Computed values

r²SCAN+rVV10 run on Ca₃In₂Sb₄ in Pnnm, #58 finished: In–Sb nearest-neighbor distance = 2.83 Å, Ca–Sb nearest-neighbor distance = 3.11 Å
r²SCAN+rVV10 run on RbK4Cl5 in C2/m finished: K–Cl nearest-neighbor distance = 3.10 Å, Rb–Cl nearest-neighbor distance = 3.21 Å